Computed values

low-cristobalite SiO2(101) (single-silanol coverage: 4.9 nm⁻²), band of the bend of OH bonded to Hf and Si (mixed with the Si-O stretch of O bonded to Hf and Si; one mode per cell) at the reacting site after the step O-HfCl2(OH)* + H2O → O-HfCl(OH)2* + HCl (earlier: HfCl4 binds at O-H and loses Cl as HCl, then H2O replaces the grafted group's Cl with OH, releasing HCl), cell covering 1.6 square nanometres by r2SCAN+rVV10 (remark: not checked against measurements; the product may have lower forms) => IR intensity per cell with the field normal to the surface 330 km/mol